* HScSi (space group Cmcm): phonons alone in r²SCAN, at 300 K 300 K mean free path of conduction electrons 13.8 nm
* tetragonal GeP: phonons alone in PBEsol, at 300 K 300 K mean free path of conduction electrons 20.2 nm
* Ra2IrH4 (space group I4/mmm): phonons alone in PBEsol, at 300 K 300 K mean free path of conduction electrons 20.2 nm
* AuScSi (space group P-6m2): phonons alone in PBEsol, at 300 K 300 K mean free path of conduction electrons 36.1 nm
* SrIrSi3 (space group I4mm): phonons alone in PBEsol, at 300 K 300 K mean free path of conduction electrons 7.5 nm
* Hf2Hg (space group I4/mmm): phonons alone in r²SCAN, at 300 K 300 K mean free path of conduction electrons 3.4 nm
* YbHg3 (space group P63/mmc): phonons alone in PBEsol, at 300 K 300 K mean free path of conduction electrons 7.4 nm
* Mg2OsSi (space group P6_3/mmc): phonons alone in PBEsol, at 300 K 300 K mean free path of conduction electrons 4.4 nm
* LiSn (space group I2_13): phonons alone in PBEsol, at 300 K 300 K mean free path of conduction electrons 6.6 nm
* BiNi3PbS2 (space group R-3m): phonons alone in PBEsol, at 300 K 300 K mean free path of conduction electrons 11.7 nm
* PdTe (space group R3m): phonons alone in PBEsol, at 300 K 300 K mean free path of conduction electrons 6.0 nm
* Zr2SbP (space group P63/mmc): phonons alone in PBEsol, at 300 K 300 K mean free path of conduction electrons 16.5 nm